DFT results

According to r²SCAN, MgMn3Fe3P4 (space group P-6m2) has a net magnetic moment of 0.0 μB/atom.
According to r2SCAN+rVV10, C24H34CoN2O10 (space group P-1) has a net magnetic moment of 0.0 μB/atom.
According to r2SCAN+U, ZnTiMo(PO4)3 (space group R3c) has a net magnetic moment of 0.0 μB/atom.
According to r2SCAN+U, MoSbO5 (space group P2_1/c) has a net magnetic moment of 0.0 μB/atom.
At the r²SCAN level, La2MnAl3 (space group P6_3/mmc) shows a net magnetic moment of 0.0 μB/atom.
At the r²SCAN level, KNaRuF6 (space group P-31c) shows a net magnetic moment of 0.2 μB/atom.
At the r²SCAN level, Na6NpO6 (space group R-3) shows a net magnetic moment of 0.1 μB/atom.
At the r2SCAN+rVV10 level, In4SbS8 (space group Cm) shows a net magnetic moment of 0.1 μB/atom.
At the r²SCAN level, CaCu2O3 (space group Cmmm) shows a net magnetic moment of 0.0 μB/atom.
According to r²SCAN, MgCr2Pd9 (space group P4/mmm) has a net magnetic moment of 0.0 μB/atom.
According to r²SCAN, Ni14RuGa (space group Amm2) has a net magnetic moment of 0.7 μB/atom.
At the r²SCAN level, Sc4CoCu2Zn (space group R-3m) shows a net magnetic moment of 0.1 μB/atom.
At the r2SCAN+U level, K2ZnCoF6 (space group P4/mmm) shows a net magnetic moment of 0.0 μB/atom.
According to r2SCAN+U+rVV10, Cs2BaMnBr6 (space group Fm-3m) has a net magnetic moment of 0.0 μB/atom.
According to r²SCAN, V2Co3B2 (space group Cmmm) has a net magnetic moment of 0.7 μB/atom.
At the r²SCAN level, Ba3ZnOs2O9 (space group P6_3/mmc) shows a net magnetic moment of 0.0 μB/atom.